Computed values

trigonal LaMg₂N₂ (P3̄m1, no. 164) by r2SCAN => shear modulus 79 GPa, Young's modulus 194 GPa